hexagonal PdSrSb [No. 187] / PBEsol / formation energy per atom: -0.90 eV atom⁻¹
monoclinic Ta₃LiO₈ [No. 8] / PBEsol / formation energy per atom: -2.77 eV atom⁻¹
monoclinic BiSc₃As₄O₁₆ [No. 3] / r2SCAN / formation energy per atom: -2.14 eV atom⁻¹
orthorhombic BiAsOS₂ [No. 46] / HSE06 (remark: doubtful: it includes the strain energy of another functional's geometry) / formation energy per atom: -0.28 eV atom⁻¹
cubic Mn₄Co₃Fe [No. 229] / HSE06 (remark: doubtful) / formation energy per atom: 0.02 eV atom⁻¹
rhombohedral GaNiPtLa [No. 160] / r2SCAN / formation energy per atom: -0.80 eV atom⁻¹
tetragonal GaNi₂Ag [No. 123] / r2SCAN / formation energy per atom: -0.05 eV atom⁻¹
tetragonal CrTi₄ [No. 87] / SevenNet-l3i5 (machine-learned potential) / formation energy per atom: -0.03 eV atom⁻¹